At the r²SCAN level, the (102) surface of Hf10CuC8S4 in P2/m (slab: large) shows a r²SCAN adsorption energy of F of -1.20 eV.